{"compound": "tetragonal La2Rh3PtAs4", "space_group": "P-4m2", "method": "r2SCAN", "electrons per atom (filled shells, Pt 5d)": 8.9, "band centre from the Fermi level (filled shells, Pt 5d) [eV]": -3.75, "electrons per atom (filled shells, As 4s)": 1.5, "band centre from the Fermi level (filled shells, As 4s) [eV]": -11.88, "electrons per atom (filled shells, As 4p)": 3.4, "band centre from the Fermi level (filled shells, As 4p) [eV]": -4.23}
{"compound": "triclinic C7H16N2O4S", "space_group": "P-1", "method": "r2SCAN+rVV10", "electrons per atom (filled shells, C 2p)": 2.8, "band centre from the valence band top (filled shells, C 2p) [eV]": -5.97, "electrons per atom (filled shells, H 1s)": 0.6, "band centre from the valence band top (filled shells, H 1s) [eV]": -5.98, "electrons per atom (filled shells, O 2p)": 4.8, "band centre from the valence band top (filled shells, O 2p) [eV]": -3.84}
{"compound": "Ba2Pt4Bi3Sb", "space_group": "P-4m2", "method": "r2SCAN+rVV10", "electrons per atom (filled shells, Bi 6p)": 3.5, "band centre from the Fermi level (filled shells, Bi 6p) [eV]": -3.51, "electrons per atom (filled shells, Sb 5s)": 1.7, "band centre from the Fermi level (filled shells, Sb 5s) [eV]": -9.64, "electrons per atom (filled shells, Sb 5p)": 3.6, "band centre from the Fermi level (filled shells, Sb 5p) [eV]": -3.55}
{"compound": "orthorhombic Sr6Ca2MnFe7O24", "space_group": "Cmm2", "method": "r2SCAN+U", "electrons per atom (filled shells, Mn 3d)": 4.8, "band centre from the Fermi level (filled shells, Mn 3d) [eV]": -3.98, "electrons per atom (filled shells, Fe 3d)": 5.6, "band centre from the Fermi level (filled shells, Fe 3d) [eV]": -6.03, "electrons per atom (filled shells, O 2p)": 5.1, "band centre from the Fermi level (filled shells, O 2p) [eV]": -2.62}
{"compound": "Ti2NbCu2Zn5", "space_group": "P4/mbm", "method": "r2SCAN", "electrons per atom (filled shells, Ti 3d)": 3.1, "band centre from the Fermi level (filled shells, Ti 3d) [eV]": -1.67, "electrons per atom (filled shells, Nb 4d)": 5.0, "band centre from the Fermi level (filled shells, Nb 4d) [eV]": -1.90, "electrons per atom (filled shells, Cu 3d)": 9.7, "band centre from the Fermi level (filled shells, Cu 3d) [eV]": -3.99}
{"compound": "Hf3Ni4Sb4", "space_group": "I-42m", "method": "r2SCAN", "electrons per atom (filled shells, Hf 5d)": 3.2, "band centre from the valence band top (filled shells, Hf 5d) [eV]": -2.51, "electrons per atom (filled shells, Ni 3d)": 8.9, "band centre from the valence band top (filled shells, Ni 3d) [eV]": -2.00, "electrons per atom (filled shells, Sb 5s)": 1.5, "band centre from the valence band top (filled shells, Sb 5s) [eV]": -9.83}
{"compound": "Sc10Sn3Bi3", "space_group": "P-62m", "method": "r2SCAN", "electrons per atom (filled shells, Bi 6s)": 1.6, "band centre from the Fermi level (filled shells, Bi 6s) [eV]": -11.85, "electrons per atom (filled shells, Bi 6p)": 3.9, "band centre from the Fermi level (filled shells, Bi 6p) [eV]": -3.40}
{"compound": "tetragonal CaC2 (calcium carbide)", "space_group": "I4/mmm", "method": "r2SCAN", "electrons per atom (filled shells, C 2p)": 3.3, "band centre from the valence band top (filled shells, C 2p) [eV]": -2.13}